Simulation summary

With WC, we obtain for TaVPd (space group P4mm) (at 4.5 GPa) a calculated bandgap energy of 0.00 eV.